At the transition-state theory on optB88-vdW//r2SCAN+rVV10 (no better than guessing on published processes) level, the initial uptake of tricarbonyl(trimethylenemethane)ruthenium after the inhibitor butylamine (100 Pa; a full layer wherever it stays) on bare TiN(100) against amorphous SiO₂ terminated by 4.1 OH per nm² (precursor gas at 10 Pa) (remark: r2SCAN+rVV10 missed its lab check on sticking probabilities; first steps on ideal surfaces, not a film's selectivity; one patch of a glass that a learned potential made; the limits are for a further step that takes 1 s or no time; the reference surface relaxed to a lower form; the slab has a lower form; this approach missed its lab check on selectivity; uptake on TiN(100) may be too low) shows a lower limit of the base-10 logarithm of the rate of uptake on TiN(100) relative to that on SiO₂ at 250 °C of -35.7, a lower limit of the base-10 logarithm of the rate of uptake on TiN(100) relative to that on SiO₂ at 350 °C of -30.1, an upper limit of the common logarithm of the ratio of the uptake rate on the (100) surface of TiN to that on SiO₂ at 250 °C of -33.5 and an upper limit of the common logarithm of the ratio of the uptake rate on the (100) surface of TiN to that on SiO₂ at 350 °C of -26.2.